Crystal & Symmetry & Theory & Remark & Energy of formation [eV per atom] \\
\hline
tetragonal In2SnS & I-42d, no. 122 & DFT-PBEsol & - & -0.18 \\
triclinic SnPbAuI7 & P1, no. 1 & DFT (LDA) & - & -0.71 \\
tetragonal Ti4TaW3Al2 & P4mm, no. 99 & SCAN & doubtful: it includes the strain energy of another functional's geometry & -0.20 \\
tetragonal PbNbNO2 & I4cm, no. 108 & MACE-MPA-0 (machine-learned potential) & doubtful: it relaxed to a cell whose proportions differ from the given one's by over 8% & -1.52 \\
orthorhombic Cs2ThBr3Cl2I & Fmm2, no. 42 & MACE-MPA-0 (machine-learned potential) & - & -2.05 \\
monoclinic CaPbCdO2Cl2 & Cm, no. 8 & DFT-PBEsol & - & -1.72 \\
tetragonal La8AgAuAl2 & I4/mmm, no. 139 & BEEF-vdW & - & -0.28 \\
B2 AuMg & Pm-3m & OFR2 & - & -0.57 \\
V2InN & P63/mmc & DFT-HSE06 & doubtful: it includes the strain energy of another functional's geometry & -0.64 \\
tetragonal Rh4Fe & I4/m, no. 87 & DFT-HSE06 & not the ground state & -0.17 \\
CaPdLiZn & R3m & r²SCAN+SOC & - & -0.44 \\
orthorhombic MgIrZn & Imma, no. 74 & PET-OMat-S (machine-learned potential) & - & -0.35 \\
Na2LiTl2Br5 & C2/m & r²SCAN+SOC & - & -1.47 \\
tetragonal ordered Hf0.5Zr0.5Zn & P4mm, no. 99 & DFT (LDA) & - & -0.19 \\
hexagonal Pd3Cu2In & P-6m2, no. 187 & DFT-r2SCAN & - & 0.09 \\
monoclinic ordered BeZn2STe0.5Se1.5 & C2, no. 5 & DFT (LDA) & doubtful: it includes the strain energy of another functional's geometry & -0.69 \\
tetragonal ordered Ba0.5Ca0.5Mg & P4/mmm, no. 123 & MACE-MPA-0 (machine-learned potential) & - & -0.03 \\
tetragonal In2AlNSb2 & I-4m2, no. 119 & PET-OMAD-S (machine-learned potential) & - & 0.14 \\
Zr3As4 & I-43d & mBEEF & - & -1.01 \\
monoclinic Pt2P3N & P2_1, no. 4 & DFT-HSE06 & - & -0.46 \\
hexagonal AuZnGa & P-62m, no. 189 & DFT-r2SCAN & - & -0.13 \\
cubic Al4LaY & F-43m, no. 216 & DFT (LDA) & - & -0.51 \\
Hf4AlSiC2 & P-6m2 & rSCAN & - & -0.85 \\
tetragonal MgZn2SbS4 & I-42m, no. 121 & r²SCAN+SOC & doubtful: it includes the strain energy of another functional's geometry & -0.66 \\
Cu4TiTe4 & I-42m & AM05 & - & -0.10 \\
hexagonal Hf3AuAl3Si2 & P-62m, no. 189 & SCAN+rVV10 & - & -0.63 \\
rhombohedral SrGa2P2 & R-3m, no. 166 & r²SCAN+SOC & - & -0.79 \\
rhombohedral NbPdS2 & R-3m, no. 166 & DFT-r2SCAN & - & -0.87 \\
monoclinic ordered Si0.1Ge0.9 & Cm, no. 8 & DFT (LDA) & doubtful: it includes the strain energy of another functional's geometry & 0.01 \\
AsSeBr & P21/m & PET-MAD-S 1.6+D3(BJ) (machine-learned potential) & - & -0.38 \\
orthorhombic BeZn4SeTe4 & Imm2, no. 44 & DFT-HSE06 & doubtful: it includes the strain energy of another functional's geometry & -0.61 \\
tetragonal Li2GeN2 & I4/mmm, no. 139 & PET-OMat-S (machine-learned potential) & - & -0.19 \\